Computed values

Crystal  System  Functional  Remark  Result
amorphous multicomponent oxide with In, Ga and Zn cations in a mole ratio of 1:1:4  O atom (bonded to 1 Ga and 3 Zn; 2.84 Å from the defect) at an O vacancy (charge 0; the missing O was bonded to 1 In and 3 Zn; nearest metals Zn at 1.5 Å, Zn at 1.7 Å, Zn at 1.8 Å, In at 2.3 Å and Zn at 3.3 Å)  LAK on r²SCAN geometries  such values missed their lab check; a learned potential made the glass  ¹⁷O quadrupolar coupling constant C_Q -2.71 MHz
amorphous gallium-zinc oxide (1:1 Ga:Zn)  O atom (bonded to 3 Zn at 1.84 to 1.91 Å), defect-free quenched configuration #2  HSE06 on r²SCAN geometries  such values missed their lab check; a learned potential made the glass  ¹⁷O quadrupolar coupling constant C_Q 5.09 MHz
amorphous multicomponent oxide with In, Ga and Zn cations in a mole ratio of 2:2:1  O atom (bonded to 3 In and 1 Ga; to 3 In without the defect; 3.05 Å from the defect) at interstitial H (charge +1; as a hydroxyl; nearest metals Ga at 2.3 Å, Zn at 2.5 Å, Zn at 2.9 Å, In at 3.0 Å and In at 3.1 Å)  r2SCAN  such values missed their lab check; a learned potential made the glass  ¹⁷O quadrupolar coupling constant C_Q -1.41 MHz; asymmetry parameter of the nuclear quadrupole interaction 0.35
amorphous multicomponent oxide with In, Ga and Zn cations in a mole ratio of 5:1:6  O atom (bonded to 2 In and 2 Zn; to 3 In and 1 Zn without the defect; 2.99 Å from the defect) at an O vacancy holding two H (charge +2; as one H on metal and a hydroxyl; the missing O was bonded to 1 In and 3 Zn; nearest metals Zn at 1.8 Å, In at 2.0 Å, Zn at 2.4 Å, Zn at 2.4 Å and In at 3.6 Å)  HSE06 on r²SCAN geometries  such values missed their lab check; a learned potential made the glass; includes a lasting rearrangement of the glass  ¹⁷O quadrupolar coupling constant C_Q -1.83 MHz
amorphous phase of InGaZnO₄ (270 K/ps quench)  O atom (bonded to 2 In and 2 Zn; 3.59 Å from the defect) at an O vacancy holding one H (charge -1; as H on metal; the missing O was bonded to 1 In, 1 Ga and 1 Zn; nearest metals Zn at 1.6 Å, In at 2.0 Å, Ga at 2.5 Å, Zn at 3.1 Å and Zn at 3.5 Å)  r2SCAN  such values missed their lab check; a learned potential made the glass; it may ionize in a larger cell; metals trap two of the electrons, and in HSE06 such forms are almost never as stable as charge +1; includes a lasting rearrangement of the glass  ¹⁷O quadrupolar coupling constant C_Q 1.42 MHz; asymmetry parameter of the nuclear quadrupole interaction 0.55
amorphous multicomponent oxide with In, Ga and Zn cations in a mole ratio of 10:1:1  O atom (neighbours In at 2.06 Å (which has 5 O), In at 2.11 Å (5 O), In at 2.11 Å (6 O); 2.98 Å from the defect) at an O vacancy holding one H (charge +1; as H on metal; the missing O was bonded to 4 In; nearest metals In at 2.1 Å, In at 2.2 Å, In at 2.3 Å, In at 2.6 Å and In at 3.5 Å)  HSE06 on r²SCAN geometries  such values missed their lab check; a learned potential made the glass  ¹⁷O quadrupolar coupling constant C_Q 5.72 MHz; asymmetry parameter of the nuclear quadrupole interaction 0.64
amorphous In-Ga-Zn oxide (In:Ga:Zn = 2:1:3)  O atom (bonded to 2 In and 1 Zn; 3.51 Å from the defect) at interstitial H (charge +1; as a hydroxyl; nearest metals In at 2.3 Å, Zn at 2.5 Å, In at 2.6 Å, Zn at 3.0 Å and In at 3.1 Å)  r2SCAN  such values missed their lab check; a learned potential made the glass  ¹⁷O quadrupolar coupling constant C_Q 4.83 MHz; asymmetry parameter of the nuclear quadrupole interaction 0.48
amorphous gallium-zinc oxide (5:1 Ga:Zn)  O atom (neighbours Ga at 1.85 Å (which has 4 O), Ga at 1.96 Å (4 O), Zn at 2.01 Å (4 O), Ga at 2.25 Å (5 O); 3.12 Å from the defect) at an O vacancy (charge +2; the missing O was bonded to 1 Ga and 2 Zn; nearest metals Ga at 2.3 Å, Zn at 2.9 Å, Ga at 2.9 Å, Zn at 2.9 Å and Ga at 3.3 Å)  HSE06 on r²SCAN geometries  such values missed their lab check; a learned potential made the glass  ¹⁷O quadrupolar coupling constant C_Q -3.57 MHz; asymmetry parameter of the nuclear quadrupole interaction 0.33
amorphous multicomponent oxide with In, Ga and Zn cations in a mole ratio of 1:2:1  O atom (bonded to 2 In and 1 Ga at 1.83 to 2.20 Å), defect-free quenched configuration #3  HSE06 on r²SCAN geometries  such values missed their lab check; a learned potential made the glass  ¹⁷O quadrupolar coupling constant C_Q 4.49 MHz
amorphous In-Ga-Zn oxide (In:Ga:Zn = 5:1:3)  O atom (bonded to 2 In and 1 Ga; 2.54 Å from the defect) at interstitial H (charge -1; as H on metal; nearest metals Zn at 1.7 Å, Zn at 1.8 Å, Zn at 1.9 Å, In at 3.3 Å and In at 3.3 Å)  LAK on r²SCAN geometries  such values missed their lab check; a learned potential made the glass; usually not the lowest form at this charge  ¹⁷O quadrupolar coupling constant C_Q 5.00 MHz
Ga₂O₃ in the amorphous state  O atom (bonded to 3 Ga; 2.57 Å from the defect) at interstitial H (charge -1; as H on metal; nearest metals Ga at 1.5 Å, Ga at 2.7 Å, Ga at 2.9 Å, Ga at 3.1 Å and Ga at 3.4 Å)  r2SCAN  such values missed their lab check; a learned potential made the glass; usually not the lowest form at this charge  ¹⁷O quadrupolar coupling constant C_Q 5.92 MHz; asymmetry parameter of the nuclear quadrupole interaction 0.62
amorphous In-Ga-Zn oxide (In:Ga:Zn = 4:2:3)  O atom (bonded to 1 In, 2 Ga and 1 Zn; 3.39 Å from the defect) at an O vacancy holding one H (charge -1; as H on metal; the missing O was bonded to 2 In and 1 Ga; nearest metals In at 1.9 Å, In at 2.1 Å, Ga at 2.9 Å, In at 3.1 Å and Ga at 3.2 Å)  HSE06 on r²SCAN geometries  such values missed their lab check; a learned potential made the glass; it may ionize in a larger cell; metals trap two of the electrons, and in HSE06 such forms are almost never as stable as charge +1; includes a lasting rearrangement of the glass  ¹⁷O quadrupolar coupling constant C_Q 1.89 MHz
amorphous multicomponent oxide with In, Ga and Zn cations in a mole ratio of 4:1:1  O atom (bonded to 3 In and 1 Zn; 3.55 Å from the defect) at interstitial H (charge -1; as a hydroxyl; nearest metals In at 2.6 Å, In at 2.6 Å, Zn at 2.7 Å, In at 2.8 Å and In at 2.8 Å)  LAK on r²SCAN geometries  such values missed their lab check; a learned potential made the glass; metals trap two of the electrons, and in HSE06 such forms are almost never as stable as charge +1  ¹⁷O quadrupolar coupling constant C_Q -2.69 MHz
amorphous indium-gallium oxide (1:1 In:Ga)  O atom (bonded to 1 In and 2 Ga at 1.83 to 2.27 Å), defect-free quenched configuration #3  HSE06 on r²SCAN geometries  such values missed their lab check; a learned potential made the glass  ¹⁷O quadrupolar coupling constant C_Q 5.65 MHz
amorphous multicomponent oxide with In, Ga and Zn cations in a mole ratio of 2:1:1  O atom (bonded to 1 In, 1 Ga and 2 Zn at 1.84 to 2.38 Å), defect-free quenched configuration #4  HSE06 on r²SCAN geometries  such values missed their lab check; a learned potential made the glass  ¹⁷O quadrupolar coupling constant C_Q 2.29 MHz
amorphous In-Ga-Zn oxide (In:Ga:Zn = 1:3:2)  O atom (bonded to 2 Ga and 1 Zn at 1.82 to 1.94 Å), defect-free, quenched sample 1  HSE06 on r²SCAN geometries  such values missed their lab check; a learned potential made the glass  ¹⁷O quadrupolar coupling constant C_Q 4.55 MHz
amorphous In-Ga-Zn oxide (In:Ga:Zn = 1:1:2)  O atom (bonded to 2 Ga and 2 Zn at 1.86 to 2.18 Å), defect-free, quenched sample 3  r2SCAN  such values missed their lab check; a learned potential made the glass  ¹⁷O quadrupolar coupling constant C_Q -2.75 MHz; asymmetry parameter of the nuclear quadrupole interaction 0.75
amorphous indium-zinc oxide (1:3 In:Zn)  O atom (bonded to 4 Zn; 2.70 Å from the defect) at interstitial H (charge -1; as H on metal; nearest metals Zn at 1.7 Å, Zn at 1.7 Å, Zn at 2.9 Å, In at 2.9 Å and Zn at 3.1 Å)  LAK on r²SCAN geometries  such values missed their lab check; a learned potential made the glass; usually not the lowest form at this charge  ¹⁷O quadrupolar coupling constant C_Q 3.22 MHz
amorphous multicomponent oxide with In, Ga and Zn cations in a mole ratio of 3:1:2  O atom (bonded to 3 In and 1 Zn; 3.45 Å from the defect) at interstitial H (charge +1; as a hydroxyl; nearest metals In at 2.6 Å, In at 2.6 Å, In at 2.7 Å, In at 3.1 Å and In at 3.3 Å)  HSE06 on r²SCAN geometries  such values missed their lab check; a learned potential made the glass  ¹⁷O quadrupolar coupling constant C_Q 0.65 MHz
amorphous indium-zinc oxide (2:1 In:Zn)  O atom (bonded to 4 In; 2.60 Å from the defect) at an O vacancy holding one H (charge +1; as H on metal; the missing O was bonded to 3 In and 1 Zn; nearest metals Zn at 2.2 Å, In at 2.2 Å, In at 2.3 Å, In at 2.3 Å and Zn at 3.4 Å)  HSE06 on r²SCAN geometries  such values missed their lab check; a learned potential made the glass  ¹⁷O quadrupolar coupling constant C_Q 3.49 MHz
amorphous Ga-Zn oxide (Ga:Zn = 2:1)  O atom (bonded to 2 Ga and 1 Zn; 3.00 Å from the defect) at an O vacancy (charge +2; the missing O was bonded to 2 Ga and 2 Zn; nearest metals Ga at 1.8 Å, Zn at 2.3 Å, Zn at 2.6 Å, Ga at 2.6 Å and Zn at 3.0 Å)  HSE06 on r²SCAN geometries  such values missed their lab check; a learned potential made the glass; includes a lasting rearrangement of the glass  ¹⁷O quadrupolar coupling constant C_Q 5.54 MHz
amorphous indium-gallium oxide (1:5 In:Ga)  O atom (bonded to 1 In and 2 Ga; 2.83 Å from the defect) at an O vacancy holding one H (charge +1; as H on metal; the missing O was bonded to 3 Ga; nearest metals Ga at 1.8 Å, Ga at 1.8 Å, Ga at 2.2 Å, Ga at 3.5 Å and Ga at 3.9 Å)  HSE06 on r²SCAN geometries  such values missed their lab check; a learned potential made the glass  ¹⁷O quadrupolar coupling constant C_Q 5.17 MHz
amorphous In-Ga oxide (In:Ga = 1:2)  O atom (bonded to 2 In and 2 Ga at 1.87 to 2.28 Å), defect-free, quenched sample 1  LAK on r²SCAN geometries  such values missed their lab check; a learned potential made the glass  ¹⁷O quadrupolar coupling constant C_Q 2.40 MHz
amorphous In-Ga oxide (In:Ga = 2:1)  O atom (bonded to 4 In; to 5 In without the defect; 2.90 Å from the defect) at interstitial H (charge +1; as a hydroxyl; nearest metals In at 2.6 Å, In at 2.6 Å, In at 2.9 Å, In at 3.2 Å and Ga at 3.4 Å)  HSE06 on r²SCAN geometries  such values missed their lab check; a learned potential made the glass  ¹⁷O quadrupolar coupling constant C_Q -2.21 MHz